Computed values

We ran DFT-r2SCAN on Cl impurity at the Sigma 11 (332) symmetric tilt boundary about [1-10] in fcc Cu (areal solute density 1/1.20 nm⁻²) (remark: not checked against measurements) and found that its surface segregation energy from a substitutional site in bulk Cu, solute at its most stable site on either fracture surface (negative if bound) is -4.12 eV.